Calculated properties

Formula & System & Method & Remark & Free energy of the product complex with respect to the isolated reactants at 25 °C [kJ mol⁻¹] \\
\hline
Ti–O bond cleavage by F⁻ in the titanium silicate cluster model Ti(OH)3-OSi(OH)3 in aqueous solution & 3 further explicit waters, etchant at 1 mol/L, a path on which the metal first binds the new group & ωB97M-V/C-PCM//B3LYP-D4 & this method missed its lab check; includes the metal's uptake of water; the metal may hold too few waters; forms with a further bridge, which can be much lower, were left out & -9.6 \\
aqueous-phase Si–Ge bond scission in the SiGe cluster model Si(GeH3)(OH)2-GeH3 by HO2⁻ without O–O cleavage in the anion & 3 further explicit waters, etchant at 1 mol/L, associative path & PBE0-D3(BJ)/SMD//B3LYP-D4 & this method missed its lab check & -75.0 \\